Computed values

Task: estimate the r2SCAN meta-GGA result for L12 YAl3 (space group Pm-3m).
Answer: elastic stiffness c44 69.82 GPa, polycrystalline Poisson's ratio ν (Hill average) 0.171, speed of sound (longitudinal, polycrystalline) 6.849 km/s, polycrystalline transverse sound velocity 4.316 km/s and Debye temperature from elastic constants 529.0 K

Q: What does SevenNet-0 (machine-learned potential) give for Zr3Co3GeSi2 (space group P-62m)?
A: The elastic stiffness c44 is 74.84 GPa, the polycrystalline Poisson's ratio ν (Hill average) is 0.344, the speed of sound (longitudinal, polycrystalline) is 5.689 km/s, the polycrystalline transverse sound velocity is 2.771 km/s and the Debye temperature from elastic constants is 374.2 K.

Task: estimate the PET-OMAD-S (machine-learned potential) result for CaPtZnGa (space group R3m).
Answer: elastic stiffness c44 21.26 GPa, polycrystalline Poisson's ratio ν (Hill average) 0.319, speed of sound (longitudinal, polycrystalline) 3.616 km/s, polycrystalline transverse sound velocity 1.865 km/s and Debye temperature from elastic constants 228.4 K

Task: estimate the MACE-MPA-0 (machine-learned potential) result for Sc3In2N5 (space group R-3m).
Answer: elastic stiffness c44 88.34 GPa, polycrystalline Poisson's ratio ν (Hill average) 0.247, speed of sound (longitudinal, polycrystalline) 7.269 km/s, polycrystalline transverse sound velocity 4.213 km/s and Debye temperature from elastic constants 607.2 K

Experiment gives Mo (Im-3m) a C44 of 110 GPa (bcc, single crystal, 298 K), a Poisson's ratio of 0.32 (bcc, 298 K), a longitudinal speed of sound of 6250 m/s (bcc), a transverse speed of sound of 3350 m/s (298 K) and a Debye temperature of 460 K (calorimetric, natural isotopic composition).
Q: What does optB88-vdW give for body-centered cubic molybdenum?
A: The elastic stiffness c44 is 96.33 GPa, the polycrystalline Poisson's ratio ν (Hill average) is 0.311, the speed of sound (longitudinal, polycrystalline) is 6.413 km/s, the polycrystalline transverse sound velocity is 3.361 km/s and the Debye temperature from elastic constants is 446.4 K.

Task: estimate the PET-OMat-S (machine-learned potential) result for trigonal In$_3$ScAl$_2$N$_6$ (space group P31m).
Answer: elastic stiffness c44 64.81 GPa, polycrystalline Poisson's ratio ν (Hill average) 0.291, speed of sound (longitudinal, polycrystalline) 6.675 km/s, polycrystalline transverse sound velocity 3.623 km/s and Debye temperature from elastic constants 501.1 K

Q: What does SevenNet-0 (machine-learned potential) give for rhombohedral LiTlF$_4$ (space group R$\bar{3}$m)?
A: The elastic stiffness c44 is 30.62 GPa, the polycrystalline Poisson's ratio ν (Hill average) is 0.391, the speed of sound (longitudinal, polycrystalline) is 3.519 km/s, the polycrystalline transverse sound velocity is 1.488 km/s and the Debye temperature from elastic constants is 214.3 K.

Task: estimate the MACE-MPA-0 (machine-learned potential) result for rhombohedral NaBiHf$_2$O$_6$ (space group R3).
Answer: elastic stiffness c44 69.52 GPa, polycrystalline Poisson's ratio ν (Hill average) 0.260, speed of sound (longitudinal, polycrystalline) 5.058 km/s, polycrystalline transverse sound velocity 2.881 km/s and Debye temperature from elastic constants 397.9 K